r²SCAN with HSE06 band edges run on Hf3N2O3 (space group Cm, #8), vacant O site (VO), at (0.81, 0, 0.32), Wyckoff 2a (remark: further charges may be stable) finished: transition level above valence band (+2/+1) = 2.09 eV, transition level below conduction band (+2/+1) = 2.34 eV, transition level above valence band (+1/0) = 2.80 eV, transition level below conduction band (+1/0) = 1.62 eV
DD-RSH-CAM run on AsB6 (space group R-3m, #166), vacant As site (VAs) finished: transition level above valence band (+1/0) = 1.67 eV, transition level below conduction band (+1/0) = 1.87 eV, transition level above valence band (0/-1) = 2.72 eV, transition level below conduction band (0/-1) = 0.82 eV, transition level above valence band (-1/-2) = 3.15 eV, transition level below conduction band (-1/-2) = 0.39 eV
r²SCAN with HSE06 band edges run on Lu2ZrO5 (space group Cmcm), Nb on Zr's site finished: transition level above valence band (-2/-3) = 5.70 eV, transition level below conduction band (-2/-3) = 0.10 eV
HSE06 run on rhombohedral perovskite AlLaO3, Ca–N complex (CaLa–NO) (remark: Ca_La–N_O(+6) may not be converged; Ca_La–N_O(+5) may not be converged) finished: transition level above valence band (+6/+5) = 0.04 eV, transition level below conduction band (+6/+5) = 5.42 eV
HSE06 run on melt-quenched amorphous Ta28.57O71.43, Co interstitial defect (Co_i), site-averaged (remark: this method failed its lab check; a learned potential made the glass) finished: transition level above valence band (+3/+2) = 1.27 eV, transition level below conduction band (+3/+2) = 3.61 eV, transition level above valence band (+2/+1) = 4.07 eV, transition level below conduction band (+2/+1) = 0.82 eV, transition level above valence band (+1/0) = 4.67 eV, transition level below conduction band (+1/0) = 0.21 eV
HSE06 run on defect chalcopyrite ZnGa2S4 (space group I-4), Ga vacancy, site 2b at 0 0 0.5 (remark: further charges may be stable) finished: transition level above valence band (+1/-1) = 1.67 eV, transition level below conduction band (+1/-1) = 1.87 eV
HSE06 run on HgMg3S4 (space group Pmn21, #31), vacant Mg site (VMg), on the 4b lattice site at 0.25, 0.67, 0.0 (remark: further charges may be stable) finished: transition level above valence band (+4/+2) = 0.27 eV, transition level below conduction band (+4/+2) = 2.95 eV
DD-RSH-CAM run on AuLaSSe2Sr (space group Cmcm, #63), vacant Se site (VSe) (remark: further charges may be stable) finished: transition level above valence band (+2/0) = 0.78 eV, transition level below conduction band (+2/0) = 1.56 eV
HSE06 run on PtS2 (space group R-3m, #166), P-for-S substitution (PS) finished: transition level above valence band (0/-1) = 0.92 eV, transition level below conduction band (0/-1) = 1.15 eV
HSE06 run on brookite TiO2 (space group Pbca), interstitial Ti finished: transition level above valence band (+3/+2) = 3.63 eV
r²SCAN with HSE06 band edges run on CdGeO5Pt (space group C2/c, #15), Al-for-Ge substitution (AlGe) finished: transition level above valence band (0/-1) = 0.16 eV, transition level below conduction band (0/-1) = 2.20 eV
r²SCAN with HSE06 band edges run on Mg3O6Te (space group R-3, #148), O self-interstitial (O_i) finished: transition level above valence band (+2/+1) = 0.59 eV
r²SCAN with HSE06 band edges run on Sr3BN3 (space group P4/mmm), S on N's site, site 1c at 0.5 0.5 0 (remark: further charges may be stable) finished: transition level above valence band (+1/0) = 1.31 eV
HSE06 run on chalcopyrite CuInTe2, Sn-for-In substitution (SnIn) finished: transition level above valence band (+1/0) = 0.67 eV, transition level below conduction band (+1/0) = 0.35 eV, transition level above valence band (0/-1) = 0.97 eV, transition level below conduction band (0/-1) = 0.05 eV
r²SCAN with HSE06 band edges run on LiTa3O8 (space group C2/c), interstitial O finished: transition level above valence band (+2/+1) = 1.07 eV, transition level below conduction band (+2/+1) = 3.87 eV, transition level above valence band (+1/0) = 1.81 eV, transition level below conduction band (+1/0) = 3.13 eV, transition level above valence band (0/-2) = 2.35 eV, transition level below conduction band (0/-2) = 2.59 eV
r2SCAN run on melt-quenched amorphous Zr33.33O66.67, Pt interstitial defect (Pt_i), site-averaged (remark: the same calculation in HSE06 failed its lab check; a learned potential made the glass) finished: transition level above valence band (+2/0) = 1.99 eV